First-principles data

O vacancy close to the o-HfO2(100)/a-SiO2 heterointerface, 5.8 Å into the orthorhombic HfO2 from interface 1, total charge 0, reaction: among the atoms of the O vacancy + H2, a step that breaks Hf-H and forms Hf-H and Hf-H by HSE06 hybrid DFT (remark: one path at one site in one model; the start was held apart, and is no minimum; not checked against measurements) → reaction energy, ΔE -0.84 eV
an As dangling bond (backed by two Ga and one As) near the interface of Al2O3 on As-terminated GaAs(001), 1.6 Å into the GaAs from interface 2, the lower As-terminated (001) face of GaAs against Al2O3, total charge 0, reaction: As• + NH3 → As-NH2 + H by HISS (remark: one path at one site in one model; the released atom ends up bonded, not free; an end point may not be fully relaxed; the path dips below its start; the reactants have a lower arrangement; not checked against measurements) → reaction energy, ΔE -0.60 eV
C adatom over second-layer C, dangling bond backed by three Si, near the SiO2 interface on polar 4H-SiC, 0.5 Å into the amorphous SiO2 from interface 1, the Si face, (0001), of 4H-SiC against SiO2, total charge +1, reaction: among the atoms of C-H + H in a bond of the channel, a step that breaks C-H, Si-C and Si-H and forms C-Si and C-H by HSE06 hybrid DFT (remark: one path at one site in one model; this method missed its lab check) → reaction energy, ΔE -2.51 eV
a Ge dangling bond (backed by three Ge) near the interface of SiO2 on Ge(001), 1.1 Å into the Ge from interface 2, total charge 0, reaction: Ge• + HF → Ge-F + H by r2SCAN+rVV10 (remark: one path at one site in one model; not checked against measurements) → reaction energy, ΔE 1.81 eV
near-interface Si-N bond (regular, non-defective) in Si3N4 on polar-face Al0.25Ga0.75N, 1.1 Å into the amorphous Si3N4 from interface 2, the N face, (000-1), of Al0.25Ga0.75N against Si3N4, total charge 0, reaction: Si-N + H2O → Si-OH + H-N by RPBE (remark: one path at one site in one model; the bonds that change differ from those named; an end point may not be fully relaxed; may include a change elsewhere in the stack; the path dips below its end; not checked against measurements) → reaction energy, ΔE 0.44 eV
interfacial Si dangling bond with two Si and one Ge neighbours at SiO2 on Si0.5Ge0.5(001) coherently strained to Si, 0.8 Å into the Si0.5Ge0.5 from interface 2, total charge 0, reaction: Si• + HCl → Si-Cl + H by HISS (remark: one path at one site in one model; the released atom ends up bonded, not free; not checked against measurements) → reaction energy, ΔE -0.96 eV
O vacancy in the interface region of SiO2 on Si(001), model 3, 0.9 Å into the Si from interface 1, total charge 0, reaction: among the atoms of Si-Si + NH3, a step that breaks N-H and forms Si-H by r2SCAN meta-GGA (remark: one path at one site in one model; not checked against measurements) → reaction energy, ΔE -0.39 eV
Ge dangling bond back-bonded to two Ge and one O near the GeO2/Ge(001) interface, 0.9 Å into the Ge from interface 1, total charge 0, reaction: among the atoms of Ge-H + HCl, a step that breaks Ge-H and O-H and forms Ge-Cl and H-H by HISS (remark: one path at one site in one model; the products have a lower arrangement; not checked against measurements) → reaction energy, ΔE 1.12 eV
Si dangling bond back-bonded to two O atoms and one Si atom near the SiO2/Si0.75Ge0.25(110) interface (Si0.75Ge0.25 strained to Si), 1.4 Å into the amorphous SiO2 from interface 1, total charge 0, reaction: Si-H + NH3 → Si-NH2 + H2 by HSE06 hybrid DFT (remark: one path at one site in one model; an end point may not be fully relaxed; the path dips below its start; not checked against measurements) → reaction energy, ΔE -0.01 eV
an O vacancy near the interface of SiO2 on the polar faces of GaN, 1.2 Å into the amorphous SiO2 from interface 1, the Ga face, (0001), of GaN against SiO2, total charge 0, reaction: the O vacancy + H2 → 2 H on its cations by RPBE (remark: one path at one site in one model; not checked against measurements) → reaction energy, ΔE -0.36 eV
regular Al-O bond near the interface of Al2O3 on Si(001), 1.8 Å into the amorphous Al2O3 from interface 1, the upper (001) face of Si against Al2O3, total charge 0, reaction: Al-O + H2O → Al-OH + H-O by HSE06 hybrid DFT (remark: one path at one site in one model; an end point may not be fully relaxed; the path dips below its start; not checked against measurements) → reaction energy, ΔE -0.48 eV
an O vacancy near the interface of amorphous Al2O3 on amorphous SiO2, 6.1 Å into the amorphous SiO2 from interface 1, total charge 0, reaction: among the atoms of Si-Si + HF, a step that breaks F-H and forms Si-H and Si-F by HISS (remark: one path at one site in one model; may include a change elsewhere in the stack; the reactants have a lower arrangement; not checked against measurements) → reaction energy, ΔE -4.47 eV
an O vacancy near the interface of amorphous SiO2 on β-Ga2O3(-201), 0.4 Å into the amorphous SiO2 from interface 1, total charge +1, reaction: H in the O vacancy → the vacancy + H on a nearby anion by r2SCAN meta-GGA (remark: one path at one site in one model; an end point may not be fully relaxed; the path dips below its start; the products have a lower arrangement; not checked against measurements) → reaction energy, ΔE 2.55 eV
an As dangling bond (backed by one As, one Ga and one In) near the interface of Al2O3 on As-terminated In0.5Ga0.5As(001), 1.4 Å into the In0.5Ga0.5As from interface 2, the lower As-terminated (001) face of In0.5Ga0.5As against Al2O3, total charge 0, reaction: among the atoms of As• + H2S, a step that forms As-S by HSE06 hybrid DFT (remark: one path at one site in one model; the start was held apart, and is no minimum; not checked against measurements) → reaction energy, ΔE -0.32 eV
ordinary Si–O bond in the vicinity of the interface of amorphous Hf0.5Zr0.5O2 on amorphous SiO2, 1.5 Å into the amorphous SiO2 from interface 1, total charge 0, reaction: Si-O + H2O → Si-OH + H-O by RPBE (remark: one path at one site in one model; an end point may not be fully relaxed; may include a change elsewhere in the stack; not checked against measurements) → reaction energy, ΔE 0.26 eV
Ge dangling bond backed by two Ge atoms and one Si atom near the interface of SiO2 on Si0.25Ge0.75(001) at its own lattice constant, 0.5 Å into the Si0.25Ge0.75 from interface 2, total charge 0, reaction: Ge-H → bare Ge + H in a nearby bond by HISS (remark: one path at one site in one model; the same calculation in HSE06 missed its lab check) → reaction energy, ΔE 1.57 eV